First-principles data

Calculations on a Pd₈AuIn₂(110) slab (C2/m) (7.7 Å thick film) with SG4 yield a density of states within about 0.2 eV of the Fermi level of 0.661 states/eV per atom.

Calculations on a VRu₂Zn(110) slab (Fm3̄m) (8.4 Å thick film) with r²SCAN yield a density of states within about 0.2 eV of the Fermi level of 0.693 states/eV per atom.

With r²SCAN, we obtain for a Sr₂Ca(110) slab (I4/mmm) (5.8 Å thick film) a density of states within about 0.2 eV of the Fermi level of 1.161 states/eV per atom.

With PBEsol, we obtain for Ti₅Ru₄Al (P4/mmm) a density of states within about 0.2 eV of the Fermi level of 0.496 states/eV per atom.